PBEsol predicts that ordered BaYSb$_{0.5}$As$_{0.5}$ (No. 63) has a density of states within about 0.4 eV of the Fermi level of 1.090 states/eV per atom and an energy of mixing from BaYAs and BaYSb in the I4/mmm structure of 16.05 meV/atom. OFR2 predicts that ZnRuTi$_2$ (No. 123) has a density of states within about 0.4 eV of the Fermi level of 0.546 states/eV per atom. PBEsol gives the Zn$_{\mathrm{Ag}}^{0}$ defect (site 3 of 5) in GaZn$_3$Ag$_{12}$ (No. 123) (cell size N$_{atoms}$ = 32) a density of states within about 0.4 eV of the Fermi level of 0.292 states/eV per atom. OFR2 gives the As$_{\mathrm{Si}}$ defect (site 2 of 7) in Si$_7$C (No. 6) (1 of 28 replaced) a density of states within about 0.4 eV of the Fermi level of 0.140 states/eV per atom. r²SCAN+rVV10 predicts that a neutral O interstitial in Ti3CrTe8 (R-3m) (24-atom cell) has a density of states within about 0.4 eV of the Fermi level of 0.373 states/eV per atom, a spin polarisation near the Fermi level of 7.33 %, a net spin moment of the cell of 5.76 μB and a largest spin moment on one atom of 3.085 μB. r²SCAN+SOC gives Al$_3$CuNiPt (No. 156) a density of states within about 0.4 eV of the Fermi level of 0.258 states/eV per atom. HSE06 gives the Zr$_{\mathrm{Sc}}$ defect in Sc$_2$PBi (No. 166) (1 of 14 replaced) a density of states within about 0.4 eV of the Fermi level of 0.274 states/eV per atom. r2SCAN gives Co$_8$MoNb$_3$ (No. 8) a density of states within about 0.4 eV of the Fermi level of 1.417 states/eV per atom. HSE06 gives a neutral Fe vacancy in Mg2FeO4 (I41/amd) (28-atom cell) a density of states within about 0.4 eV of the Fermi level of 0.106 states/eV per atom, a spin polarisation near the Fermi level of 99.84 %, a net spin moment of the cell of 8 μB and a largest spin moment on one atom of 3.534 μB. r2SCAN predicts that the C$_{\mathrm{i}}^{0}$ defect in NbZr$_3$HfN$_5$ (No. 107) (cell size N$_{atoms}$ = 50) (remark: doubtful: the cells may differ in a second way, such as a distortion that only some of them made, so their differences needn't come from the stated change) has a density of states within about 0.4 eV of the Fermi level of 0.266 states/eV per atom. MS2 gives Sn$_4$CdCu$_3$La$_2$ (No. 115) (remark: doubtful) a density of states within about 0.4 eV of the Fermi level of 0.291 states/eV per atom. PBEsol gives the In$_{\mathrm{Pb}}$ defect in PbSi$_3$ (No. 115) (1 of 8 replaced) a density of states within about 0.4 eV of the Fermi level of 0.196 states/eV per atom.